zinc-blende gallium phosphide (#216), Re replacing Ga (ReGa)
functional: r2SCAN meta-GGA
Bader charge of the Re atom (defect charge +1): 0.65 e
Bader charge of the Re atom (defect charge 0): 0.55 e
Bader charge of the Re atom (defect charge -1): 0.45 e
Bader charge of the Re atom (defect charge -2): 0.34 e

rhombohedral yttrium oxyfluoride (#166), Re replacing Y (ReY)
functional: r2SCAN meta-GGA
remark: this charge state isn't settled
Bader charge of the Re atom (defect charge +1): 2.24 e